Calculated properties

Calculations on the reaction (Cp)* → cyclo[CCHCHCHCH]* + H* on Si-terminated hexagonal MoSi2(10-11) with r2SCAN+rVV10//rev-vdW-DF2 (remark: not checked against measurements) yield a surface reaction energy ΔE, each adsorbate in its own cell of -0.72 eV.

Calculations on a C atom (bonded to H, N and C; one of 2 alike) of intact adsorbed pyridine on hydroxylated wurtzite ZnO(0001), with 5.6 bridging OH per nm² (coverage 0.92 per nm²) with r2SCAN ΔSCF on r2SCAN+rVV10 geometries (remark: not checked against measurements; the slab has an unscreened polarization field; a bond of the surface opens; less sure, as electrons probably drifted into a level that the hole pulls down) yield a C 1s CLS vs. C bound to H, N and another C in gas-phase C5H5N of -1.56 eV and a final-state (screening) part of the C 1s shift (relative to C bonded to H, N and C in gaseous pyridine) of -1.76 eV.

Calculations on randomly placed Pt atoms on Al sites in Al (Fm-3m) (12.0 per 100 lattice sites) with GGA-PBEsol yield a minimum Pt–Pt nearest-neighbor distance of 2.86 Å, a minimum Pt–Al nearest-neighbor distance of 2.54 Å and a minimum Al–Al nearest-neighbor distance of 2.66 Å.

With HSE06 hybrid DFT, we obtain for an O vacancy with added N near the interface of amorphous Al2O3 on β-Ga2O3(-201) (1.1 Å into the amorphous Al2O3 from interface 1) (remark: one site in one model) a net spin magnetic moment in charge state -1 of 0.00 μB, a nearest-neighbor distance of the N atom, to Al, charge state -1 of 1.795 Å and an IAO charge of the N atom, charge state -1 of -1.15 e.

With ωB97M-V//ωB97X-D3(BJ), we obtain for the gas-phase dissociation W(CO)4(PMe3)⁺ → W(CO)3(PMe3) + CO⁺ (remark: not checked against measurements; far from the other functionals) a dissociation energy at 0 K of 9.13 eV.

Calculations on the reaction Zn(CH3)2(g) → ZnCH3* + CH3* (dissociative adsorption; ZnCH3 goes to the Sb atom and CH3 to the Al atom) at two bonded surface atoms (bare Al and bare Sb) on clean AlSb(110) (1.61 nm² cell) with r2SCAN+rVV10 yield a Zn-Sb bond length of the newly formed bond in the product of 2.53 Å and a C-Al bond length of the newly formed bond in the product of 1.96 Å.

With HSE06 on r2SCAN geometries, we obtain for an O atom (bonded to 1 In, 1 Ga and 2 Zn; 2.67 Å from the defect) at an O vacancy (charge +2; the missing O was bonded to 2 In, 1 Ga and 1 Zn; nearest metals In at 1.9 Å, Ga at 2.0 Å, In at 2.6 Å, In at 2.9 Å and Zn at 3.2 Å) in amorphous In-Ga-Zn oxide (In:Ga:Zn = 3:1:2) (remark: such values missed their lab check; a learned potential made the glass; includes a lasting rearrangement of the glass) a ¹⁷O quadrupole coupling C_Q (eQV_zz/h) of -2.72 MHz.

With r2SCAN meta-GGA, we obtain for iridium(IV) oxide (P4_2/mnm, no. 136) (rutile-type structure, in tension along [001], other stresses relaxed) (remark: run without spin, though a magnetic state lies lower at the highest stress; past the first instability in r2SCAN) a lowest phonon frequency at 15% tensile strain (small-supercell wavevectors, translational modes excluded, negative if imaginary) of -1.85 THz.

Calculations on the band of the bend of SiH bonded to two N and O (the higher in wavenumber of 2 such; one mode per cell) at the reacting site after the step O-SiMe3* + SiH(NMe2)3 → O-SiH(NMe2)2* + SiMe3(NMe2) (earlier: SiMe3(NMe2) binds at O-H and loses NMe2 as HNMe2) on α-cristobalite SiO2(101) with a single-silanol density of 4.9 nm⁻² (1.6 nm² cell) with r2SCAN+rVV10 (remark: such values missed their lab check in r2SCAN+rVV10; the product may have lower forms) yield a wave number (harmonic) of 889 1/cm.

With harmonic transition-state theory on RPBE//rev-vdW-DF2, we obtain for the reaction Ni(CH2CHCH2)2* → Ni(CH2CHCH2)(CH2CHCH)* + H* on Si-terminated NiSi2(111) precovered with 15.6 Si per nm² (1.15 nm² cell) (remark: the surface itself rearranges; the layer rearranges into a higher form than its reference, and a lower one may exist; may be too fast, as any rise to the separated fragments isn't counted) a log10 k_fwd (s⁻¹) at 200 °C of 0.4, a log10 k_fwd (s⁻¹) at 300 °C of 2.6, a log10 k_fwd (s⁻¹) at 400 °C of 4.2 and a log10 of the reaction probability per gas-surface collision at 300 °C of -11.4.

Calculations on the vacancy–silicon complex (V_{Al}–Si_{Al}) in θ-aluminum(III) oxide (C2/m, no. 12) (charge -2, C2h symmetry, atom: the defect's Si, with 6 O as neighbours) with HSE06 at r2SCAN's lattice yield a largest wavenumber from the one-atom partial Hessian (rest of the lattice frozen) of 654 1/cm.

Calculations on an In atom (bonded to 5 O; to 6 O without the defect; 2.05 Å from the defect) at an O vacancy holding one H (charge -1; as H on metal; the missing O was bonded to 3 In and 1 Zn; nearest metals In at 2.1 Å, In at 2.1 Å, In at 2.4 Å, Zn at 2.4 Å and Zn at 3.0 Å) in amorphous InGaZnO4 with LAK on r2SCAN geometries (remark: such values missed their lab check, which had only other elements; a learned potential made the glass; it may ionize in a larger cell; metals trap two of the electrons, and in HSE06 such forms are almost never as stable as charge +1) yield a QCC C_Q for In-115 of 176 MHz.

Calculations on the etch reaction 1/2 Ga2O3(s) + 3 HCl(g) + NMe3(g) → GaCl3(NMe3)(g) + 1.5 H2O(g) of Ga2O3 bulk (C2/m) with r2SCAN+rVV10 yield a total reaction energy per atom removed of -1.71 eV.

Calculations on Pb adatom on free-standing 1H-MoSe2 monolayer with a MoSe_3 vacancy cut from the upper face, one Mo removed with three of its Se neighbours (where it lands from below) with r2SCAN+rVV10 yield a QTAIM charge of Pb of 0.58 e, a Hirshfeld-partitioned spin magnetization on Pb of 0.21 μB, a net spin moment of 2 μB and a r_min(Pb–Mo) of 3.02 Å.

With rev-vdW-DF2, we obtain for the reaction AlH2(EtCp)* → AlH2* + (EtCp)* on Al/Ru-terminated RuAl(110) (remark: close to its periodic image, so may depend on the cell's size; the barrier may be too low, as DFT didn't follow the whole path) a d_TS(Al-C), breaking bond of 3.53 Å, a magnitude of the TS imaginary frequency with the slab atoms held fixed of 51 1/cm, a Q_ads^TS (Bader, net) of -0.69 e and a ΔE_ZPE‡ for the forward reaction of -0.03 eV.

Calculations on the gas-phase dissociative ionization e⁻ + Te(OiPr)2 → Te(OiPr) + OiPr⁺ (rearranged) + 2 e⁻ with CCSD(T)//ωB97X-D3(BJ) (remark: not checked against measurements) yield a thermochemical threshold at 0 K of 8.25 eV.

Calculations on the surface reaction N2H4* → NH2NH* + H* on the (111) face of rhodium at an initial methylcyclopentadienyl (MeCp) coverage of 1.9 nm⁻² (1.57 nm² cell) with r2SCAN+rVV10//rev-vdW-DF2 (remark: not checked against measurements; the slab's lower magnetic state isn't used) yield a surface reaction energy ΔE, each adsorbate in its own cell of -0.53 eV.

Calculations on the band of the rock of PH2 bonded to Si (one mode per cell) at the reacting site after the step PH3(g) → PH2* + H* (at the two atoms of one dimer (bare Si and bare Si)) on clean Si0.25Ge0.75(001)-2×1 (2.5 nm² cell) with r2SCAN+rVV10 (remark: not checked against measurements; the product may have lower forms) yield an IR band intensity per simulation cell (electric field along the surface normal) of 1.6 km/mol.

With PBEsol on rescaled r2SCAN geometries, we obtain for iodine trapped by the nickel vacancy in intermetallic Ni2Al3 (P-3m1, no. 164) (I next to 4 Ni and 5 Al, one Al atom moved from its own site to a site of Ni, including the vacancy's formation, I taken from I2 gas, removed Ni referred to the pure element) (remark: not checked against measurements) an E_sol (no ZPE) of 4.59 eV and a ZPE-corrected solution energy (ZPE from r2SCAN) of 4.61 eV.

With LAK with a full core hole on r2SCAN geometries, we obtain for an O atom (neighbours Ga at 1.81 Å (which has 4 O), Zn at 1.90 Å (4 O), Zn at 1.98 Å (4 O)) in amorphous Ga-Zn-O with Ga:Zn = 1:1 (defect-free, quenched sample 5, 1 eV broadening, energy scale calibrated to ZnO's measured peak) (remark: not checked against measurements; a learned potential made the glass) a cross-section at the top of the only O K-edge NEXAFS peak of 1.10 Mb.

With GGA-PBEsol, we obtain for the band of the antisymmetric Hf-O stretch of O bonded to three Hf (mixed with the Hf-O stretch of O bonded to two Hf; the 3rd highest in wavenumber of 3 such; one mode per cell) at the reacting site after the step O-H* + (O)2HfCl2* → (O)3HfCl* + HCl (earlier: HfCl4 binds at O-H and loses Cl as HCl, then the grafted group loses Cl as HCl to another O-H; one surface proton had also moved) on hydroxyl-covered monoclinic HfO2(001) with 7.6 bridged OH groups per nm² (1.1 nm² cell) (remark: such values missed their lab check in r2SCAN+rVV10; the product may have lower forms) a wave number (harmonic) of 619 1/cm.

With r2SCAN+rVV10 with HSE06 band edges, we obtain for interstitial P in GeAsSe (Pnna) (remark: a lower state may be missing; the guest may have taken a host atom's site) a double donor level (2+/+) above E_v of 0.47 eV and a double donor level (2+/+) below E_c of 1.80 eV.

With HSE06 hybrid DFT, we obtain for the Se_N substitutional at an N dangling-bond site with two Si and one Ga neighbour, near a Si3N4/polar-face GaN interface (1.4 Å into the amorphous Si3N4 from interface 1, the Ga face, (0001), of GaN against Si3N4) (remark: one site in one model) a net spin magnetic moment in charge state 0 of 0.00 μB, a nearest-neighbor distance of the Se atom, to Si, charge state 0 of 2.298 Å and an IAO charge of the Se atom, charge state 0 of -0.10 e.

With HSE06 on r2SCAN geometries, we obtain for an extra Ni atom in amorphous sp²-bonded BN (Fermi level at mid-gap) (remark: not checked against measurements; the glass is a bond-switching model) an equilibrium charge state of 1 e.